Calculated properties

* ordered AgZnInSe1.5S1.5 [P1]: MS2 (remark: doubtful: it includes the strain energy of another functional's geometry) ΔE_mix vs. Cm AgZnInS3 and Cm AgZnInSe3 4.300 meV per atom